Calculated properties

NH₃ adsorbed on the Si-terminated TaSi₂(101̄2) surface pre-covered by 7.9 N nm⁻², 1.53 nm² cell
functional: rev-vdW-DF2
remark: the surface itself rearranges; the search may have missed a lower arrangement of the layer; may include a further rebuilding of the surface
net Bader charge of the adsorbate: -0.02 e
work function change upon adsorption, ΔΦ: -0.57 eV
highest harmonic vibrational frequency of the adsorbate: 3418 cm-1

Ru(CH3C(O)CHC(CH2)O)(acac) adsorbed on Al/Ru-terminated RuAl(110), acac: acetylacetonate
functional: rev-vdW-DF2
net Bader charge of the adsorbate: -1.96 e
adsorption-induced work function change at a coverage of one adsorbate per 1.77 nm²: -0.81 eV
highest harmonic vibrational frequency of the adsorbate: 3060 cm-1

SiH₃ adsorbed on the Si-terminated CoSi₂(111) surface pre-covered by 5.4 Co nm⁻², 1.12 nm² cell
functional: rev-vdW-DF2
net Bader charge of the adsorbate: 0.07 e
work function change upon adsorption, ΔΦ: -0.01 eV
highest harmonic vibrational frequency of the adsorbate: 1504 cm-1

Hf(NEtMe)4 adsorbed on chlorinated monoclinic HfO2(-111), with 2.3 terminal Cl and 6.9 bridging Cl per nm², coverage 0.76 per nm², intact
functional: r2SCAN+rVV10
net Bader charge of the adsorbate: 0.04 e
change in vacuum level on adsorption: -0.17 eV

PH₃ on Si(111) whose top Si atoms each carry one F, coverage 0.87 per nm², intact
functional: r2SCAN+rVV10
remark: an idealized termination
net Bader charge of the adsorbate: 0.10 e
change in vacuum level on adsorption: -0.47 eV

(CH₃)₃CNH₂ adsorbed on (110)-oriented molybdenum after prior adsorption of 2.3 C₅H₅ groups per nm², 1.75 nm² cell
functional: rev-vdW-DF2
net Bader charge of the adsorbate: 0.00 e
work function change upon adsorption, ΔΦ: -0.29 eV
highest harmonic vibrational frequency of the adsorbate: 3361 cm-1

H₂ adsorbate on the clean (100) surface of copper, coverage 0.99 per nm², intact
functional: r2SCAN+rVV10
net Bader charge of the adsorbate: -0.01 e
adsorption-induced work function change: -0.23 eV

SiH3N(CH3)2 adsorbed on Ni/Si-terminated NiSi(111) precovered with 1.9 (Cp) per nm², 1.54 nm² cell
functional: rev-vdW-DF2
remark: an adsorbed state may be short-lived
net Bader charge of the adsorbate: -0.07 e
work function change upon adsorption, ΔΦ: -0.25 eV
highest harmonic vibrational frequency of the adsorbate: 3068 cm-1

atomic N adsorbed on 4H-SiC(000-1), with one H on each top C atom, coverage 1.02 per nm²
functional: r2SCAN+rVV10
remark: a bond of the surface opens
net Bader charge of the adsorbate: -2.00 e
change in vacuum level on adsorption: 0.20 eV
absolute value of the Hirshfeld magnetic moment on the adsorbate: 0.11 μB

SiH2 adsorbed on Si-terminated IrSi(011) (axes b < a < c) precovered with 10.2 F per nm², 1.57 nm² cell
functional: rev-vdW-DF2
remark: the surface itself rearranges; the layer rearranges into a lower form than its reference; the layer has a lower arrangement that the search missed; the search may have missed a lower arrangement of the layer; may include a further rebuilding of the surface
net Bader charge of the adsorbate: 0.89 e
work function change upon adsorption, ΔΦ: -0.18 eV
highest harmonic vibrational frequency of the adsorbate: 2193 cm-1

Zr(CH₃)I₃ adsorbed on Al-terminated D023-ZrAl₃(110)
functional: rev-vdW-DF2
net Bader charge of the adsorbate: -1.27 e
adsorption-induced work function change at a coverage of one adsorbate per 1.47 nm²: -0.02 eV
highest harmonic vibrational frequency of the adsorbate: 2998 cm-1

SiHI₂ adsorbed on the CH₃-precovered Si-terminated NbSi₂(101̄2) surface (7.8 CH₃/nm²), 1.53 nm² cell
functional: rev-vdW-DF2
remark: the surface itself rearranges; the layer rearranges into a higher form than its reference, and a lower one may exist; an adsorbate has partly split; may include a further rebuilding of the surface
net Bader charge of the adsorbate: -0.85 e
work function change upon adsorption, ΔΦ: 0.37 eV
highest harmonic vibrational frequency of the adsorbate: 1518 cm-1

CHOH on CO-precovered Rh(211) (9.4 CO/nm²), 1.07 nm² cell
functional: rev-vdW-DF2
net Bader charge of the adsorbate: 0.14 e
work function change upon adsorption, ΔΦ: -0.10 eV
highest harmonic vibrational frequency of the adsorbate: 3400 cm-1

CCH₂CHCC adsorbed on the Ir (100) facet
functional: rev-vdW-DF2
net Bader charge of the adsorbate: -0.64 e
adsorption-induced work function change at a coverage of one adsorbate per 1.19 nm²: -0.68 eV
highest harmonic vibrational frequency of the adsorbate: 3034 cm-1

O adatom on the Al-terminated (100) surface of NiAl
functional: rev-vdW-DF2
net Bader charge of the adsorbate: -1.65 e
adsorption-induced work function change at a coverage of one adsorbate per 1.0 nm²: 0.20 eV
highest harmonic vibrational frequency of the adsorbate: 557 cm-1

atomic O adsorbed on Si-terminated tetragonal WSi2(112) precovered with 14.5 O per nm², 1.24 nm² cell
functional: rev-vdW-DF2
remark: the surface itself rearranges; the layer rearranges into a higher form than its reference, and a lower one may exist; the layer has a lower arrangement that the search missed; may include a further rebuilding of the surface
net Bader charge of the adsorbate: -1.61 e
work function change upon adsorption, ΔΦ: 0.00 eV
highest harmonic vibrational frequency of the adsorbate: 884 cm-1